Simulation summary

[ωB97M-V//ωB97X-D3(BJ)] SiCl⁻ formation by gas-phase elimination of atomic I from SiClI⁻ (remark: not checked against measurements): dissociation energy at 0 K = 3.23 eV
[ωB97M-V//ωB97X-D3(BJ)] gas-phase dissociation PhOMe⁻ (in loosely held pieces) → Ph⁻ + OCH3, parent molecule: anisole (remark: not checked against measurements; the ion is at best metastable): dissociation energy at 0 K = 2.75 eV